{"compound": "inward diffusion of S at the Ru(10-10) surface", "system": "1.4 S atoms/nm², from its most stable site on the surface to that 2.15 to 4.3 Å deep", "method": "rev-vdW-DF2", "remark": "not checked against measurements; rough, as the saddle is mainly a motion of other atoms; the saddle leads to a state with a displaced host atom", "zero-point correction to the barrier [eV]": 0.01, "rate prefactor (300 °C) [s⁻¹]": 1.9e+12}
{"compound": "reaction Ir(EtCp)(cod)* → Ir(EtCp)* + cod* on Ir(111) precovered with 0.6 (EtCp) per nm²", "system": "1.61 nm² cell, cod: 1,5-cyclooctadiene", "method": "harmonic transition-state theory on RPBE//rev-vdW-DF2", "remark": "a lower path, on which other bonds change too, may exist; DFT didn't follow the whole path; may be too fast, as any rise to the separated fragments isn't counted", "log10 of the reaction probability per collision from the gas (300 °C, if the layer doesn't block it)": -25.4}
{"compound": "substitutional Si on the C site near the SiO₂/4H-SiC(11̄00) interface", "system": "in 4H-SiC, d = 1.0 Å from interface 2, site CN = 4 (Si)", "method": "HISS", "remark": "one site in one model; its rebonding leaves an atom further out short of a bond; the same calculation in HSE06 missed its lab check", "effective correlation energy U (charge +1) [eV]": 0.40}
{"compound": "layered hexagonal (held flat) ZnO with Ca on 8.33% of the cation sites", "system": "clamped to the wurtzite phase's (0001) plane at +3% biaxial strain, one quasi-random Zn44Ca4O48 cell", "method": "r2SCAN+rVV10", "remark": "the same calculation in HSE06 missed its lab check", "calculated band gap (counting any defect levels) [eV]": 1.72}
{"compound": "InAs", "space_group": "F4̄3m, No. 216", "system": "strained along the (100) plane normal, no lateral cell relaxation", "method": "r2SCAN", "distance between the In-As neighbours that the load stretches most (at 15% tensile strain) [Å]": 2.784, "distance between the In-As neighbours that the load stretches most (at 18% tensile strain) [Å]": 2.813, "distance between the In-As neighbours that the load stretches most (at 21% tensile strain) [Å]": 2.843, "distance between the In-As neighbours that the load stretches most (at 24% tensile strain) [Å]": 2.873, "distance between the In-As neighbours that the load stretches most (at 27% tensile strain) [Å]": 2.903, "distance between the In-As neighbours that the load stretches most (at 30% tensile strain) [Å]": 2.934}
{"compound": "MoC", "space_group": "P6̄m2, No. 187", "system": "vacancy-mediated Mn diffusion, at a Mo lattice site with a paired Mo vacancy, rich limits bounded by the pure elements or by spontaneously forming vacancies, no competing compounds included", "method": "PBEsol on r2SCAN geometries", "remark": "the same calculation in r2SCAN missed its lab check; diffusion in real samples may be far faster", "activation energy of diffusion with equilibrium vacancies (Mo-rich) [eV]": 9.48, "activation energy of diffusion with equilibrium vacancies (C-rich) [eV]": 9.03}
{"compound": "(1̄11)-oriented monoclinic HfO₂ after surface hydroxylation (2.3 × 10¹⁴ terminal and 2.3 × 10¹⁴ bridging OH groups/cm²)", "system": "surface O atom (bonded to H and Hf, and to Ir of the adsorbate; 0.1 Å above the adsorbate-free surface's top heavy atom) beside the adsorbed product of the step O-H* + Ir(acac)3 → O-Ir(acac)2* + Hacac, adsorbed at a surface density of 0.76 × 10¹⁴ per cm²", "method": "HSE06 ΔSCF on r2SCAN+rVV10 geometries", "remark": "its lab check passed, but had no case like this; the product may have lower forms", "core-level O 1s binding energy (from the vacuum level of the adsorbate-free surface, calibrated to one measured line) [eV]": 536.65, "core-level O 1s binding-energy shift (relative to the substrate's own line) [eV]": 1.45}
{"compound": "rutile GeO2", "space_group": "P42/mnm", "system": "Ni on Ge's site, charge -1, spin 1/2, about D2h symmetry, nucleus: Ge with 6 O at 1.85 to 1.92 Å, 2.84 Å from the atom with the most spin, mean of 2 alike", "method": "r2SCAN on HSE06 geometries", "quadrupole coupling eQVzz/h of ⁷³Ge [MHz]": -19.8, "net spin on the atom (in its Voronoi cell) [electrons]": 0.000}
{"compound": "AlH(CH₃) at Al-terminated TiAl(110) (γ phase) precovered by 17.5 F per nm²", "system": "surface cell area 1.37 nm²", "method": "optB88-vdW//rev-vdW-DF2", "remark": "the same calculation in rev-vdW-DF2 missed its lab check on clean surfaces; the surface itself rearranges; the layer rearranges into a lower form than its reference; the search may have missed a lower arrangement of the layer; may include a further rebuilding of the surface", "formation energy (against Al(s) and CH4(g)) [eV]": -0.12}
{"compound": "oxygen vacancy (V_O) in amorphous indium gallium zinc oxide with In:Ga:Zn = 3:2:1", "system": "32 sampled electron trap sites, EF at the CBM", "method": "DD-PBE0", "remark": "a learned potential made the glass; not checked against measurements", "share of sites whose stable charge is 0 [%]": 59, "share of sites whose stable charge is +2 [%]": 41}
{"compound": "vacuum-separated ZrO₂ (1̄11) slab containing 6 cation layers and constructed from the monoclinic structure (space group P21/c)", "system": "clean film with 2 Lu on the Zr sublattice and 1 O vacancy per cell (A = 44 Å²), Lu in the second-outermost cation layer", "method": "r2SCAN+rVV10", "remark": "not checked against measurements; includes a move of the O vacancy to the surface; the k-mesh can miss a band edge; 4f levels left out", "ionisation energy (face near the dopants) [eV]": 6.13, "ionisation energy (far face) [eV]": 6.84, "electron affinity (face near the dopants) [eV]": 2.23, "electron affinity (far face) [eV]": 2.94, "calculated band gap (counting any surface states) [eV]": 3.90}
{"compound": "short-circuited TiN(111)/Hf₀.₅Zr₀.₅O₂(001)/TiN(111) capacitor with a polar Pca2_1 film and Ti-terminated electrodes", "system": "8 cation planes thick, ordered alloy, rock-salt TiN strained to fit the film, abrupt single-domain model, polarization counted from cubic fluorite, with 1/2 O removed and 1/2 N added for each outermost cation at its top interface, at the bottom electrode", "method": "TASK on r2SCAN+rVV10 geometries", "remark": "the same calculation in r2SCAN+rVV10 missed its lab check; includes any change in the interface's bonding", "change in the electron barrier on polarization switching (pointing away from the electrode minus toward it) [eV]": 0.68}
{"compound": "4H-SiC", "system": "nearest-neighbor Ti_Si–Nᵢ pair, 4H polytype, charge 0, spin 1/2, on the quasi-cubic site of Si, about Cs symmetry, nucleus: C with 4 Si at 1.85 to 1.90 Å, 3.93 Å from the atom with the most spin, mean of 2 alike", "method": "HSE06", "isotropic ¹³C hyperfine coupling a [MHz]": 12.7, "axial ¹³C hyperfine coupling b (A∥ = a + 2b) [MHz]": 2.67, "net spin on the atom (in its Voronoi cell) [electrons]": 0.024, "net s spin on the atom (in its PAW sphere) [electrons]": 0.002, "net p spin on the atom (in its PAW sphere) [electrons]": 0.013}
{"compound": "Cl abstraction from ZrCl₄* by adsorbed Al(CH₃CH(CH₂)CH₃)2, giving Al(CH₃CH(CH₂)CH₃)2Cl* and ZrCl₃*, on D023-structured ZrAl₃(110) with Al termination", "method": "RPBE//rev-vdW-DF2", "remark": "this method puts whole depositions too far uphill", "reaction energy (each species adsorbed separately) [eV]": 0.59}
{"compound": "GaN/Si₃N₄ heterostructure formed on the polar surfaces of GaN", "system": "Si atom (bonded to 4 N at 1.70 to 1.78 Å; 3.4 Å from the defect's centre; 3.2 Å into the amorphous Si3N4 from the interface at the N face (000-1) of GaN) at an N vacancy (charge +1; 4.0 Å into the amorphous Si3N4 from the interface at the N face (000-1) of GaN) in a stack", "method": "PBEsol ΔSCF on HSE06 geometries", "remark": "atoms' shifts narrowly missed their lab check; one small model of the interface; the frozen core made Si's shifts 12% too large in test molecules", "core-level Si 2p binding-energy shift (relative to the mean line inside the amorphous Si3N4 without the defect) [eV]": 0.33, "initial-state part of the Si 2p shift (relative to the mean line inside the amorphous Si3N4 without the defect) [eV]": 0.45, "final-state (screening) part of the Si 2p shift (relative to the mean line inside the amorphous Si3N4 without the defect) [eV]": -0.12}
{"compound": "a Si vacancy near the interface of SiO2 on Si(001) (model 3)", "system": "7.6 Å into the Si from interface 1, at a site bonded to 4 Si", "method": "TASK", "remark": "one site in one model; the same calculation in HSE06 missed its lab check", "effective correlation energy U (charge +1) [eV]": 0.43, "effective correlation energy U (charge 0) [eV]": 0.52, "effective correlation energy U (charge -1) [eV]": 0.24}
{"compound": "amorphous GaZnO_x (Ga/Zn = 1/2)", "system": "O atom (bonded to 1 Ga and 3 Zn; to 1 Ga and 2 Zn without the defect; 3.58 Å from the defect) at an O vacancy holding one H (charge -1; as H on metal; the missing O was bonded to 2 Ga and 1 Zn; nearest metals Zn at 1.8 Å, Ga at 1.9 Å, Ga at 2.1 Å, Zn at 2.7 Å and Ga at 3.4 Å)", "method": "HSE06 on r2SCAN geometries", "remark": "such values missed their lab check; a learned potential made the glass; metals trap two of the electrons, and in HSE06 such forms are almost never as stable as charge +1", "quadrupole coupling C_Q of ¹⁷O [MHz]": 3.60}
{"compound": "amorphous In-Ga-Zn oxide (In:Ga:Zn = 3:1:2)", "system": "In atom (bonded to 6 O; to 5 O without the defect; 3.75 Å from the defect) at an O vacancy (charge 0; the missing O was bonded to 4 In; nearest metals In at 2.0 Å, In at 2.1 Å, In at 2.2 Å, In at 2.6 Å and Ga at 3.5 Å)", "method": "r2SCAN", "remark": "such values missed their lab check, which had only other elements; a learned potential made the glass; includes a lasting rearrangement of the glass", "quadrupole coupling C_Q of ¹¹⁵In [MHz]": -203, "field-gradient asymmetry η": 0.48}
{"compound": "amorphous In-Ga-Zn-O (In:Ga:Zn = 5:1:6)", "system": "In atom (neighbours O at 2.04, 2.11 and 2.11 Å; nearest metal Zn at 2.97 Å; 1.75 Å from the defect) with the most spin in its sphere at an O vacancy holding one H (charge 0; as H on metal; the missing O was bonded to 2 In and 2 Zn; nearest metals In at 1.7 Å, In at 2.1 Å, Zn at 2.5 Å, Zn at 2.7 Å and Zn at 2.9 Å)", "method": "LAK on r2SCAN geometries", "remark": "not checked against measurements; a learned potential made the glass; it may ionize in a larger cell; the isotropic part lacks core polarization; this form is never the stable one in HSE06", "isotropic ¹¹⁵In hyperfine coupling [MHz]": 4528, "principal ¹¹⁵In hyperfine value (smallest in size) [MHz]": 4422, "principal ¹¹⁵In hyperfine value (middle in size) [MHz]": 4425, "principal ¹¹⁵In hyperfine value (largest in size) [MHz]": 4737}
{"compound": "bulk GaN (P63mc) in which mercury occupies 2.78% of the gallium positions (impurity density 1.2×10²¹ cm⁻³)", "system": "periodic dopants in the neutral charge state, lattice vectors of the r2SCAN-relaxed undoped host, spin-orbit effects omitted", "method": "HSE06 on r2SCAN geometries", "remark": "not checked against measurements; the valence band edge is ill-defined", "shift on doping of the lowest level into which the valence band edge splits (minority spin) [eV]": -0.132, "spectral weight of the lowest level into which the valence band edge splits (minority spin) [%]": 71, "shift on doping of the second-lowest level into which the valence band edge splits (minority spin) [eV]": 0.797, "spectral weight of the second-lowest level into which the valence band edge splits (minority spin) [%]": 24}
{"compound": "Si-terminated bare CoSi₂(111) surface (outermost trilayer Si-Co-Si)", "system": "O atom (bonded to W, and to Si of the surface) of intact adsorbed WOCl4, adsorbed at a surface density of 0.91 × 10¹⁴ per cm²", "method": "r2SCAN on r2SCAN+rVV10 geometries", "remark": "partly dissociated, with a bond stretched by over 18%; at best metastable, as a reacted form is lower", "Bader charge of O (ground state) [e]": -1.22, "Bader charge of O (with the core hole, counting its charge) [e]": -0.82, "adsorbate's gain of Bader electrons with the core hole (which overstates the charge transfer)": 0.77}
{"compound": "a free-standing (0001) film of 7 cation layers cut from wurtzite (P63mc) GaN", "system": "2×2 cell, with 3 × (OH⁻ added on the positive face and H⁺ added on the negative face), doped with 1 Al for Ga per 35 Å² cell, dopants in the outermost cation layer at the polarization's negative face", "method": "r2SCAN+rVV10", "remark": "not checked against measurements", "mean change on doping in the bond vectors of cation layer 7 (counted from the polarization's positive face) [Å]": 0.04}
{"compound": "gaseous BH2(CO)", "system": "name: carbonyldihydridoboron", "method": "binary-encounter-Bethe (BEB) theory on Hartree-Fock orbitals with an ωB97M-V threshold", "remark": "this method missed its lab check", "peak total electron-impact ionization cross section [Å²]": 5.15}
{"compound": "a-SiCN:H (21 at.% H, Si₄₆N₃₂C₂₆H₂₈)", "system": "reaction Si-H + H2 → Si-H + H2 of one molecule with one Si-H bond, at one 1.47 Å bond picked for a low transition state, with the attacked Si bonded to 1 H, 2 N and 1 C, and the leaving H to 1 Si, with the molecule beside it, before it reacts", "method": "r2SCAN+rVV10", "remark": "the glass is a bond-switching model", "Bader charge of the attacked Si [e]": 2.85, "Bader charge of the leaving H [e]": -0.67, "Bader charge of the molecule's attacking H [e]": -0.04, "Bader charge of the transferred H [e]": 0.01}